Simulation summary

Task: estimate the r2SCAN+rVV10 result for an S vacancy near the interface of amorphous HfO2 on monolayer MoS2 (1.5 Å inside the 1L-MoS2 from interface 1, site with 3 bonds to Mo) (remark: one site in one model; a nearby site is lower; a lower state of another sort isn't counted; a broken-symmetry spin state; the same calculation in HSE06 missed its lab check).
Answer: trap energy above the valence band of 1L MoS2, 0/-1 transition 1.30 eV

Task: estimate the HISS result for an extra hydrogen atom in an interstitial position near the boundary between SiO2 (amorphous) and MoS2 (monolayer) (amorphous SiO2 layer, 5.1 Å away from interface 2, bonded to 1 oxygen when the charge is +1 and to 1 silicon when it is -1) (remark: one site in one model; a metastable level in HSE06; its depth differs with its charge; the same calculation in HSE06 missed its lab check).
Answer: trap energy above the valence band of 1L MoS2, 0/-1 transition 1.60 eV

Task: estimate the TASK result for an O vacancy with 2 N in place of 2 O beside it near the interface of amorphous Al2O3 on monolayer MoS2 (1.5 Å into the amorphous Al2O3 from interface 1) (remark: one site in one model; includes a wider rearrangement of the stack; its depth differs with its charge; the same calculation in HSE06 missed its lab check).
Answer: trap energy above the valence band of 1L MoS2, +3/+1 transition 0.33 eV